DFT results

compound & symmetry & functional & result \\
\hline
V(OH)F & P212121 & r²SCAN+U & principal component of the electric field gradient at the fluorine site -4.37 ×10²¹ V/m²; fluorine electric field gradient (EFG) asymmetry parameter 0.84 \\
NaInHfCl₆ & P-31c & r²SCAN+rVV10 & principal component of the electric field gradient at the chlorine site 6.70 ×10²¹ V/m²; chlorine electric field gradient (EFG) asymmetry parameter 0.33; size of the Cl NMR quadrupolar coupling CQ 13.2 MHz; frequency of the uppermost Cl NQR line 6.74 MHz \\
Mg₃Pd₄As & R-3m & r2SCAN meta-GGA & principal component of the electric field gradient at the arsenic site -2.46 ×10²¹ V/m²; arsenic electric field gradient (EFG) asymmetry parameter 0.00; size of the As NMR quadrupolar coupling CQ 18.5 MHz; frequency of the uppermost As NQR line 9.25 MHz \\
La₂NiAu & Pmn2₁ & r2SCAN meta-GGA & principal component of the electric field gradient at the nickel site 3.26 ×10²¹ V/m²; nickel electric field gradient (EFG) asymmetry parameter 0.87; size of the Ni NMR quadrupolar coupling CQ 12.8 MHz; frequency of the uppermost Ni NQR line 7.14 MHz \\
LaAg2Si2 & P4/nmm & r2SCAN meta-GGA & principal component of the electric field gradient at the lanthanum site 4.07 ×10²¹ V/m²; lanthanum electric field gradient (EFG) asymmetry parameter 0.00; size of the La NMR quadrupolar coupling CQ 20.3 MHz; frequency of the uppermost La NQR line 4.35 MHz \\
Cs3TaCl7 & P4/mbm & r²SCAN+rVV10 & principal component of the electric field gradient at the tantalum site 29.4 ×10²¹ V/m²; tantalum electric field gradient (EFG) asymmetry parameter 0.06; size of the Ta NMR quadrupolar coupling CQ 2253 MHz; frequency of the uppermost Ta NQR line 483 MHz \\
La4MgNi & F-43m & r2SCAN meta-GGA & principal component of the electric field gradient at the magnesium site 0.15 ×10²¹ V/m²; magnesium electric field gradient (EFG) asymmetry parameter 0.00; size of the Mg NMR quadrupolar coupling CQ 0.740 MHz; frequency of the uppermost Mg NQR line 0.222 MHz; principal component of the electric field gradient at the nickel site 6.91 ×10²¹ V/m²; nickel electric field gradient (EFG) asymmetry parameter 0.00 \\
Ba₂Cu₂PaSe₅ & C2/m & r²SCAN+rVV10 & principal component of the electric field gradient at the barium site 5.53 ×10²¹ V/m²; barium electric field gradient (EFG) asymmetry parameter 0.63; size of the Ba NMR quadrupolar coupling CQ 31.5 MHz; frequency of the uppermost Ba NQR line 16.8 MHz; principal component of the electric field gradient at the copper site 1.70 ×10²¹ V/m²; copper electric field gradient (EFG) asymmetry parameter 0.29 \\
VCoNi₁₄ & Amm2 & r2SCAN meta-GGA & principal component of the electric field gradient at the vanadium site -1.13 ×10²¹ V/m²; vanadium electric field gradient (EFG) asymmetry parameter 0.37; size of the V NMR quadrupolar coupling CQ 1.43 MHz; frequency of the uppermost V NQR line 0.301 MHz; principal component of the electric field gradient at the cobalt site 0.94 ×10²¹ V/m²; cobalt electric field gradient (EFG) asymmetry parameter 0.92 \\
FePO4 & P-1 & r²SCAN+U & principal component of the electric field gradient at the iron site 2.15 ×10²¹ V/m²; iron electric field gradient (EFG) asymmetry parameter 0.35; principal component of the electric field gradient at the phosphorus site 1.65 ×10²¹ V/m²; phosphorus electric field gradient (EFG) asymmetry parameter 0.41 \\
C₁₈H₃₂CuN₂O₁₆ & P-1 & r²SCAN+rVV10 & principal component of the electric field gradient at the nitrogen site 2.70 ×10²¹ V/m²; nitrogen electric field gradient (EFG) asymmetry parameter 0.37; size of the N NMR quadrupolar coupling CQ 1.33 MHz; frequency of the uppermost N NQR line 1.12 MHz; principal component of the electric field gradient at the copper site -17.3 ×10²¹ V/m²; copper electric field gradient (EFG) asymmetry parameter 0.06 \\
Ac₃ScP₂N₆ & P-3m1 & r2SCAN meta-GGA & principal component of the electric field gradient at the scandium site -0.45 ×10²¹ V/m²; scandium electric field gradient (EFG) asymmetry parameter 0.00; size of the Sc NMR quadrupolar coupling CQ 2.39 MHz; frequency of the uppermost Sc NQR line 0.512 MHz; principal component of the electric field gradient at the phosphorus site -7.96 ×10²¹ V/m²; phosphorus electric field gradient (EFG) asymmetry parameter 0.00 \\
alumotantite (AlTaO₄) & - & r2SCAN meta-GGA & principal component of the electric field gradient at the aluminum site -0.56 ×10²¹ V/m²; aluminum electric field gradient (EFG) asymmetry parameter 0.60; size of the Al NMR quadrupolar coupling CQ 2.00 MHz; frequency of the uppermost Al NQR line 0.565 MHz; principal component of the electric field gradient at the tantalum site -11.3 ×10²¹ V/m²; tantalum electric field gradient (EFG) asymmetry parameter 0.55 \\
ScNi₂Ag & P4/mmm & r2SCAN meta-GGA & principal component of the electric field gradient at the scandium site -0.23 ×10²¹ V/m²; scandium electric field gradient (EFG) asymmetry parameter 0.00; size of the Sc NMR quadrupolar coupling CQ 1.25 MHz; frequency of the uppermost Sc NQR line 0.268 MHz; principal component of the electric field gradient at the nickel site -3.61 ×10²¹ V/m²; nickel electric field gradient (EFG) asymmetry parameter 0.57 \\
La6Ir2PtN & P21/c & r2SCAN meta-GGA & principal component of the electric field gradient at the nitrogen site -1.35 ×10²¹ V/m²; nitrogen electric field gradient (EFG) asymmetry parameter 0.75; size of the N NMR quadrupolar coupling CQ 0.665 MHz; frequency of the uppermost N NQR line 0.624 MHz \\
CaCuSF & P4/nmm & r2SCAN meta-GGA & principal component of the electric field gradient at the calcium site 0.58 ×10²¹ V/m²; calcium electric field gradient (EFG) asymmetry parameter 0.00; size of the Ca NMR quadrupolar coupling CQ 0.569 MHz; frequency of the uppermost Ca NQR line 0.122 MHz; principal component of the electric field gradient at the copper site -0.21 ×10²¹ V/m²; copper electric field gradient (EFG) asymmetry parameter 0.00 \\